We ran scalar-relativistic r²SCAN on an isolated pair of neutral La and Re atoms (lowest electronic state found, spin-unrestricted) and found that its expectation value of S² at a separation of 0.9 Å is 2.00, its expectation value of S² at a separation of 1 Å is 0.14, its expectation value of S² at a separation of 1.1 Å is 0.00, its expectation value of S² at a separation of 1.2 Å is 0.00, its expectation value of S² at a separation of 1.3 Å is 0.00 and its expectation value of S² at a separation of 1.4 Å is 0.00.